compound, symmetry, system, theory, remark, result
native O atom near the interface of HfO2 on Si(001), -, "0.3 Å into the amorphous HfO2 from interface 1, the upper (001) face of Si against HfO2, total charge +1, reaction: H in a bond of the channel → H on the interface's O", HSE, "one path at one site in one model; more than one step, with one saddle converged; not checked against measurements", ΔE‡ (forward) 1.83 eV; activation energy of the reverse reaction 1.24 eV
clean (001)-oriented monoclinic HfO2 surface, -, "surface Hf atom (bonded to 4 O, and to C of the adsorbate; 0.8 Å below the adsorbate-free surface's top heavy atom) beside intact adsorbed C2H4, θ = 0.95 nm⁻²", PBEsol ΔSCF on r²SCAN+rVV10 geometries, "its lab check passed, but had no case like this; the surface is metastable, as it has a lower form; its calibration, in a metal, may not carry over; a bond of the surface opens; less sure for a transition metal in a compound", binding energy E_b of the hafnium 4f7/2 level with respect to the vacuum level of the surface without adsorbates (calibrated to one measured line) 21.51 eV
reaction SiCl4* → SiCl3* + Cl* on Si-terminated PtSi(011) (axes b < a < c) precovered with 5.7 Cl per nm², -, periodic surface cell of 1.58 square nanometres, optB88-vdW//rev-vdW-DF2, "the same calculation in rev-vdW-DF2 missed its lab check on clean surfaces' barriers; the surface itself rearranges; the barrier may be too high, as the path starts above the reactants' lowest state; the saddle has no imaginary mode on a rigid slab; the layer rearranges into a higher form than its reference, and a lower one may exist", E_a from the adsorbed reactant 2.11 eV
NH2NH adsorbed on Pt(111), -, -, rev-vdW-DF2, -, "net charge of the adsorbed species by Bader analysis -0.03 e; ΔWF on adsorption, 1.29 nm² per adsorbate -1.02 eV; highest harmonic vibrational frequency of the adsorbate 3366 cm⁻¹"
BN (boron nitride), -, "nitrogen recoil atom, h-BN structure, bonded to 3 B, 192-atom cell, 0 K, r2SCAN+rVV10 lattice parameters, PKA direction [0.16 -1 0.84 0.47] in four-index notation, 60° off-bond, 1.0 Å impact parameter on the N atom 4.2 Å ahead", r²SCAN molecular dynamics, -, maximum excursion d_max of the primary knock-on atom (PKA) following a recoil of 11.9 eV 1.43 angstrom; maximum excursion d_max of the primary knock-on atom (PKA) following a recoil of 14.3 eV 1.63 angstrom; maximum excursion d_max of the primary knock-on atom (PKA) following a recoil of 17.2 eV 1.87 angstrom; maximum excursion d_max of the primary knock-on atom (PKA) following a recoil of 20.6 eV 2.17 angstrom; maximum excursion d_max of the primary knock-on atom (PKA) following a recoil of 22.6 eV 2.46 angstrom; maximum excursion d_max of the primary knock-on atom (PKA) following a recoil of 24.8 eV 4.05 angstrom
ordered Hf0.5Zr0.5O2, Pc, "Ta-Sr pair (Ta_Hf–Sr_Hf), ordered phase of the alloy, minimum-energy defect configuration at each q", r²SCAN, the spin is unsure; the pair may not be bound; not checked against measurements, "relaxation volume ΔV_rel of the -3 charge state, Fermi energy at the valence band edge 15.9 Å³; relaxation volume ΔV_rel of the -3 charge state, Fermi energy at the conduction band edge 9.7 Å³; sensitivity of the defect formation energy to biaxial tensile strain in the (001) plane, charge state -3, electron chemical potential at the VBM -182 meV/%; slope of defect formation energy vs. tensile strain, uniaxial stress along [100], charge -3, Fermi level at the valence band edge -9 meV/%"
abstraction reaction Ga(C2H5)3 + CH3 → Ga(CH3CH)(C2H5)2 + CH4 in the gas phase, -, -, PBE0-D3(BJ)//ωB97X-D3(BJ), -, enthalpy change from reactants to products at 298 K -48.6 kJ/mol
monoclinic ZrO2, P21/c, "Al on Zr's site next to Sc on Zr's site, charge -1, spin 1/2, about C1 symmetry, nucleus: Zr with 7 O at 2.05 to 2.31 Å, 2.31 Å from the atom with the most spin", DD-PBE0 on HSE06 geometries, this charge is never the stable one; the isotropic part is numerically unsure by about 3 MHz; the isotropic part lacks core polarization, a_iso(⁹¹Zr) 8.98 MHz
pristine silver (111) substrate, -, "surface Ag atom (bonded to 9 Ag, and to Al of the adsorbate; level with the adsorbate-free surface's top heavy atom; one of 3 alike) beside the adsorbed product of the step AlMe3 → AlMe2* + Me*, θ = 0.87 nm⁻²", r²SCAN+rVV10, the product may have lower forms, d_min(Ag–Ag) 2.85 angstrom; length of the longest silver–silver bond 2.91 angstrom; surface–adsorbate Ag–Al bond length 2.75 angstrom
H-covered AlN(000-1), -, "reaction GaCH3(g) + H* → GaH(CH3)* (insertion in a surface bond) at a surface N atom, H on three top atoms in four, 1.00 nm² cell", HSE06-D3(BJ)//r²SCAN+rVV10, not checked against measurements, activation energy with respect to the adsorbed reactant 1.18 eV; energy of the transition state above the separated reactants -0.19 eV; reverse reaction barrier 1.46 eV
solid Gd(C13H32N3Si2)(hmds)2 (C13H32N3Si2 has SMILES CC(C)N=C([N-]C(C)C)N([Si](C)(C)C)[Si](C)(C)C), -, "hypothetical molecular crystal, P21/c, primitive cell containing 4 f.u., structure prototype: the Ce analog", r²SCAN+rVV10//rev-vdW-DF2, the same calculation in rev-vdW-DF2 missed its lab check on differences between like compounds, "electronic sublimation energy (no vibrational corrections) 161.8 kJ/mol; enthalpy of sublimation at 298 K, estimated as the static sublimation energy minus 2RT 156.8 kJ/mol"
(10-10) face of GaN whose topmost Ga atoms each carry one NH2 and whose topmost N atoms each carry one H, -, "band of the N-H stretch of hydrogen-bonded NH2 bonded to Ga (one mode per cell) at the reacting site after the step N-H* + HfCl4 → N-HfCl3* + HCl, slab model with a cell area of 1.0 nm²", GGA-PBEsol, the product may have lower forms, harmonic vibrational wavenumber ν̃ 3094 cm⁻¹
amorphous Si3N4 surface with 4.3 F/nm² and 4.3 NH/nm², -, "etch step (*N)3SiF + CH3F(g) → (*N)2SiF2 + *N(CH3) (CH3F breaking the Si-N back bond), at the Si atom initially bonded to one F (1.58 Å) and three N (1.73, 1.77, 1.80 Å), 1.80 Å bond cleaved, 1.16 nm² surface cell", RPBE//r²SCAN+rVV10, "not checked against measurements; its edge-sharing tetrahedra may be unusually reactive; one patch of a glass that a learned potential made; one site of one small amorphous model; the surface is metastable, as it has a lower form", reaction energy from separated reactants to product -0.21 eV
a shorted capacitor of polar (Pca21) Hf0.5Zr0.5O2 (001) between O-ended RuO2(100) electrodes, -, "8 cation planes thick, ordered alloy, rutile RuO2 strained to fit the film, abrupt single-domain model, polarization counted from cubic fluorite, with 1/2 O added and 1/2 H added for each outermost cation at its top interface, polarized away from the top interface", PBEsol on r²SCAN+rVV10 geometries, not checked against measurements; sensitive to spin; the film became distorted at an interface; sensitive to spin in the reference capacitor; the reference film became distorted at an interface, Φ_n(top interface) − Φ_n(stoichiometric top interface) 0.11 eV
the reactant complex of the gas-phase abstraction Rh(C2H4)2(acac) + NH2 → Rh(CH3C(O)CHC(CH2)O)(C2H4)2 + NH3, -, doublet; acac: acetylacetonate, ωB97M-V//ωB97X-D3(BJ), not checked against measurements, "H(298 K) − ΣH(free reactants, 298 K) -47.0 kJ/mol"
bare surface of amorphous InGaZnO4, -, "band of the antisymmetric deformation of CH3 bonded to two Zn (2 modes per cell) at the reacting site after the step AlMe2* → AlMe* + Me* (earlier: AlMe3 monomer dissociates at its bond to Me), slab model with a cell area of 1.2 nm²", r²SCAN+rVV10, "not checked against measurements; one small patch, and a learned potential made the glass; the product may have lower forms", infrared intensity per cell for polarization perpendicular to the surface 0.6 km/mol